Calculated properties

compound	space group	system	functional	computed smallest direct gap [eV]
TiSi2O6	C2/c	-	DFT-HSE06	5.131
HfSeTe	-	two-dimensional structure	HSE03	1.136
Ga3P2As	P3m1	-	DFT-PBEsol	1.188
Sc2Te3	-	sheet	DFT-HSE06	2.005